formula  space group  theory  ideal switching field [MV/cm]
BiNbO6Sr2  Pc  a switching path (energies and Berry phases in r2SCAN)  0.9
Li2O6TeZr  R3  a switching path (energies and Berry phases in r2SCAN)  8.5
NaLi2NbSe4  C2  a switching path (energies and Berry phases in r2SCAN+rVV10)  26.7
MoNaNbO6  R3  a switching path (energies and Berry phases in r2SCAN)  7.5
BiNbO4  C2  a switching path (energies and Berry phases in r2SCAN)  43.7
GeKS4Tb  P21  a switching path (energies and Berry phases in r2SCAN)  10.5
As2La  Cc  a switching path (energies and Berry phases in r2SCAN+rVV10)  29.4